Simulation summary

At the rev-vdW-DF2 level, an ordered monolayer of the silanetriol C2H8O3Si (O-H* + R-Si(OH)3 → O-Si(OH)2R* + H2O, R = ethyl) on SiO2(101) (α-cristobalite, 4.9 single Si-OH/nm²) (coverage 4.9 molecules nm⁻², 2 per surface cell) (remark: this kind of calculation missed its lab check; such changes were mostly too negative; the silanes aren't cross-linked) shows a surface-dipole contribution to the work function change on coating (vacuum-level step, no band bending) of -0.18 eV.
At the HISS level, low-density amorphous InGaZnO4 (5.53 g/cm³) with one O atom replaced by F (host O site with Ga/Zn/In/Zn neighbours originally at 1.90/2.02/2.11/2.12 Å, E_F at CB minimum, w.r.t. ½F2 and ½O2) (remark: a learned potential made the glass; not checked against measurements; one site in one model; the ion has left its site, so it's more like an interstitial near a neutral vacancy; includes a lasting rearrangement of the glass) shows an E^f (q = -1) of -0.26 eV.
At the r²SCAN level, the vacancy-hydrogen pair (V_Ga–H_i) in zinc-blende GaP (charge 0, C3v symmetry, atom: the defect's H, with 1 P as neighbours) (remark: a nearby empty level may soften the modes too much) shows a single-atom spring constant k_max along the stiffest direction with all other atoms clamped of 20.5 eV/Å², a middle eigenvalue of the on-site force-constant matrix with all other atoms held fixed of 1.37 eV/Å² and a minimum principal value of the onsite force-constant tensor Φ_ii (all other atoms clamped) of 1.36 eV/Å².
According to HSE06 on r2SCAN+rVV10 geometries, the (110) boundary between ferroelectric domains with polarizations 180° apart in tetragonal BaTiO3 (-0.5% in-plane biaxial strain, polar axis out of plane) (remark: not checked against measurements; the cell's two walls may interact) has a domain wall energy density of 8.1 mJ/m².
According to r2SCAN-D4//PBE0-D3(BJ), the gas-phase reaction BMe2(NEt2) → BHMe2 + EtN=CHMe (remark: not checked against measurements) has a heat of reaction at 298 K (ΔH, negative if exothermic) of 205.8 kJ mol⁻¹.
At the rev-vdW-DF2 level, the band of the antisymmetric N-H stretch of NH2 bonded to Si (the lower in wavenumber of 2 such; one mode per cell) at the reacting site after the step N-H* + MoO2Cl2 → N-MoO2Cl* + HCl on Si(100)-(2×1) with coadsorbed NH2 and H (one pair per dimer, all NH2 along one edge of the dimer row) (cell area 1.2 nm²) (remark: the product may have lower forms) shows a ⟨d⟩ of the stretching bonds of 1.025 Å.
At the DD-PBE0 level, N on O's site in amorphous Ga-Zn oxide (Ga:Zn = 2:1) (at an O site originally bonded to Ga at 1.84 Å, Ga at 1.86 Å, Ga at 1.87 Å, Fermi level at the conduction band minimum, against ½N2 and ½O2) (remark: a learned potential made the glass; not checked against measurements, and a related check on crystals missed; a single hole may be bound too weakly; one site in one model) shows an E^f (q = 0) of 4.63 eV.
According to r²SCAN, P trapped at a vacancy of Al in RuAl [Pm-3m] (P next to 8 Ru and 6 Al, including the vacancy's formation, P taken from PH3 with release of H2, removed Al referred to the pure element) (remark: not checked against measurements) has a solution energy E_sol excluding zero-point energy of -0.14 eV and a ZPE-corrected solution energy of -0.33 eV.
According to B2GP-PLYP-D3(BJ)//ωB97X-D3(BJ), the gas-phase dissociative ionization e⁻ + Si(iPr)Cl2 → SiCl2 + iPr⁺ + 2 e⁻ (remark: not checked against measurements) has a thermodynamic energy threshold E_thr at 0 K of 9.12 eV.
At the r2SCAN+rVV10 level, isopropanol adsorbed on amorphous Si3N4 surface with 4.3 NH2 nm⁻² and 4.3 NH nm⁻² (1.16 nm² supercell) (remark: one patch of a glass that a learned potential made; the slab has a lower form) shows a nearest-neighbor distance from the molecule's H to surface N of 1.92 Å, a nearest-neighbor distance from the molecule's O to surface H of 1.97 Å and a net charge of the adsorbed molecule by Bader charge analysis of -0.03 e.
At the RPBE ΔSCF on r2SCAN+rVV10 geometries level, a C atom (bonded to H and 2 C, and to Rh of the surface; one of 4 alike) of intact adsorbed benzotriazole on bare Rh(111) (coverage 1.01 per nm²) (remark: not checked against measurements) shows a core-level C 1s binding-energy shift (relative to C bonded to H and 2 C in gaseous benzotriazole, 1.38 and 1.39 Å from its heavy neighbours, after adding the adsorbate-free surface's work function) of -1.31 eV.
According to harmonic transition-state theory on r2SCAN+rVV10//rev-vdW-DF2, the surface reaction NiCl2* + SiH3* ⟶ NiCl* + SiH3Cl* on the Ni/Si-terminated NiSi(111) slab (remark: the same calculation in rev-vdW-DF2 missed its lab check on barriers; a lower minimum lies just before the saddle; further bonds break past the saddle) has a log10 of the forward rate constant in s⁻¹ at 200 °C, per site at unit coverages of 5.6, a log10 of the forward rate constant in s⁻¹ at 300 °C, per site at unit coverages of 7.1 and a log10 of the forward rate constant in s⁻¹ at 400 °C, per site at unit coverages of 8.2.
At the transition-state theory on ωB97M-V//r2SCAN+rVV10 level, the reaction Ru(EtCp)* + H2 → RuH(EtCp)* + H* (with that H on an atom that held the fragment) on surface product of Ru(CpEt)2 + O-H* → O-Ru(CpEt)* + HCpEt on a-HfO2 with 6.7 OH sites per square nanometer (1.19 nm² slab cell, gas phase at 10 Pa) (remark: not checked against measurements; one patch of a glass that a learned potential made; the adsorbed molecule has a nearly broken bond; the reference surface relaxed to a lower form; with estimated vibrations) shows a log10 of the rate constant from the adsorbed state in s⁻¹ at 250 °C of 5.6.
According to ωB97X-D3(BJ), the gas-phase protolysis CoCp(CO)2 + N2H4 → Co(NH2NH)(CO)2 + CpH has a Δ_rS(298 K, 1 bar) of 9.3 J/(mol K) and a ΣZPE(products) − ΣZPE(reactants) of -3.3 kJ mol⁻¹.
According to rev-vdW-DF2, an adlayer of CH3C on Al-terminated Al3Ti(110) (1.4 nm² cell) (remark: not checked against measurements; the surface itself rearranges; at best metastable in rev-vdW-DF2) has an adlayer formation energy per adsorbate at 8.6/nm², with gaseous CH4 and H2 as reference states of 2.42 eV.
At the HSE06 ΔSCF level, a Hf atom (bonded to 6 O at 1.92 to 2.20 Å; 5.3 Å from the defect's centre; 1.2 Å into the monoclinic HfO2 from the interface) at interstitial H (charge +1; 1.5 Å into the amorphous SiO2 from the interface) in a stack of monoclinic HfO2(001) film on an amorphous SiO2 substrate (remark: atoms' shifts narrowly missed their lab check; one small model of the interface; the frozen core made Hf's shifts 21% too large in test molecules) shows a ΔBE of Hf 4f (reference: mean line inside monoclinic HfO2, defect absent) of -0.06 eV.
According to ωB97M-V//ωB97X-D3(BJ), the gas-phase dissociation nBuSH⁺ → CH2CH2SH⁺ (rearranged) + C2H5 (parent molecule: 1-butanethiol) (remark: not checked against measurements) has a ΔE_diss(0 K) of 1.37 eV.
According to r2SCAN+rVV10, tetragonal (P42/nmc) Hf0.5Zr0.5O2 (clamped to the polar phase's (001) plane at -3% biaxial strain, in its own lowest orientation, one quasi-random Hf16Zr16O64 cell) (remark: not checked against measurements) has an orientationally averaged ε_∞ of 4.93.
At the PBEsol on HSE06 geometries level, a titanium vacancy in rutile TiO2 [P42/mnm] (charge 0, spin 1, about C1 symmetry, nucleus: O with 2 Ti at 1.79 to 1.81 Å, 2.45 Å from the atom with the most spin) (remark: the state is in doubt) shows an isotropic ¹⁷O HFCC of -2.97 MHz, a uniaxial hyperfine constant b of the oxygen-17 nucleus (A∥ = a + 2b) of -3.12 MHz, a ¹⁷O quadrupole coupling constant of 0.35 MHz and a site spin magnetisation (Voronoi-cell integration) of 0.037 electrons.
According to r2SCAN+rVV10 on rescaled rev-vdW-DF2 geometries, a single Ga-for-Mo substitution 4.6 Å deep in the Mo/Si-terminated (110) slab of tetragonal MoSi2 (remark: the same calculation in rev-vdW-DF2 missed its lab check on pure metals) has a substitutional impurity formation energy (μ_Ga set by gaseous GaH3 minus 3/2 H2, μ_Mo by bulk solid Mo) of 2.96 eV.
According to r2SCAN+rVV10, a free-standing (110) film of 10 cation layers cut from rock salt (Fm-3m) MgO (2×2 cell, with 2 NH3 taken up on each face per 50 Å² cell) (remark: not checked against measurements) has an average bond length d_avg between surface NH2 and its 2 coordinating cations of 2.09 Å, an average q_Bader of surface NH2 bound to 2 cations of -0.81 e, a mean bond distance from surface O to its 4 nearest-neighbor cations of 1.97 Å, a mean net Bader charge of surface O coordinated to 4 metal atoms of -1.63 e, an average bond length d_avg between surface OH and its 4 coordinating cations of 2.15 Å and an average q_Bader of surface OH bound to 4 cations of -0.88 e.
At the r2SCAN + transition-state theory with a kT/h prefactor level, a Si dangling bond (backed by one Ge, one O and one Si) near the interface of HfO2/SiO2 on Si0.5Ge0.5(001) strained to Si (0.7 Å into the Si0.5Ge0.5 from interface 1, the upper (001) face of Si0.5Ge0.5 against SiO2, total charge 0, reaction: Si• + H2O → Si-OH + H) (remark: one path at one site in one model; the released atom ends up bonded, not free; not checked against measurements) shows a log10 of the zero-point-energy-corrected forward reaction frequency in Hz (s⁻¹) at 125 °C of -11.7 and a log10 of the zero-point-energy-corrected forward reaction frequency in Hz (s⁻¹) at 400 °C of -1.4.
At the GGA-PBEsol level, the band of the P-H stretch of PH bonded to Ga, In and P (one mode per cell) at the reacting site before the step PH3(g) + H* → PH2* + H2(g) (at a surface P atom; with one H on each dimer) on H-covered In0.5Ga0.5P(001)-2×2 (cell area 1.3 nm²) (remark: not checked against measurements) shows an infrared intensity I_⊥ (per cell, field perpendicular to the surface plane) of 1.7 km/mol.
According to ωB97M-V//ωB97X-D3(BJ), the gas-phase DI channel e⁻ + TiCl3(O2CH) → 2e⁻ + TiCl2(O2CH)⁺ + Cl (remark: not checked against measurements) has a thermodynamic energy threshold E_thr at 0 K of 11.50 eV.
According to PBE0-D3(BJ)//ωB97X-D3(BJ), the gas-phase DI channel e⁻ + AlH(OH)2 → 2e⁻ + Al(OH)2⁺ + H (remark: not checked against measurements; a structure keeps a stray imaginary mode) has a thermodynamic energy threshold E_thr at 0 K of 10.83 eV.
At the LAK on r2SCAN geometries level, a Ga atom (bonded to 5 O; 3.93 Å from the defect) at interstitial H (charge +1; as a hydroxyl; nearest metals Ga at 2.5 Å, Ga at 2.6 Å, In at 2.7 Å, Ga at 2.7 Å and In at 2.9 Å) in a-In-Ga-O (cation ratio In:Ga = 1:2) (remark: such values missed their lab check; a learned potential made the glass; includes a lasting rearrangement of the glass) shows a C_Q(⁷¹Ga) of 18.7 MHz.
According to ωB97M-V//ωB97X-D3(BJ), the gas-phase dissociation SiH2F(NsBu2)⁺ → SiH2F + NsBu2⁺ (rearranged) (remark: not checked against measurements) has a ΔE_diss(0 K) of 0.74 eV.
At the HSE06 on r2SCAN geometries level, slip by 1/2[1-10] on (110) in CdTe [F-43m] (remark: not checked against measurements) shows an unstable stacking energy, atoms relaxed only perpendicular to the fault plane of 589 mJ/m².
According to ωB97M-V/SMD//B3LYP-D4 with no outer waters and a literature proton hydration energy, [Sb(C2H4NO2)(OH)2(H2O)] = [Sb(C2H4NO2)(OH)3]⁻ + H⁺ in aqueous solution (ligand, in any protonation state: glycinate) (remark: this method missed its lab check; the method's mean absolute error on like measurements is 4.1 log units) has an acidity constant pK_a at 25 °C of 8.2 and a Δ_rG° at 25 °C of 46.8 kJ mol⁻¹.
At the LAK + defect scattering theory level, interstitial Nb in Al3Nb [I4/mmm] (having pushed one Al off its site, D022 structure) (remark: not checked against measurements; only the initial slope, as a whole at.% may add far less; less reliable, as a host atom has left its site; may not be converged with the cell's size) shows an isotropic average of the dilute-limit defect resistivity per at.% of 406 μΩ cm per at.%.
According to scalar-relativistic ωB97M-V, an isolated pair of neutral Ag and I atoms (lowest electronic state found, spin-unrestricted) (remark: unlike r2SCAN's) has a N_α − N_β at R = 0.7 Å of 2.
According to DD-PBE0, one F atom replacing one O atom in amorphous In-Zn oxide (In:Zn atomic ratio 5:1) (O site, d(In–O) = 2.06, 2.13, 2.24 Å in the defect-free cell) (remark: a learned potential made the glass; not checked against measurements; one site in one model) has a trap depth E_c − E_t (+1/−1) of -1.35 eV.